compound	case	theory	remark	distance from O to the nearest host atom [Å]	coordination number of O
an extra O atom in amorphous W2N	mean over cells, at the highest saddle of the easiest endless path	r2SCAN	a learned potential made the glass	1.94	3.3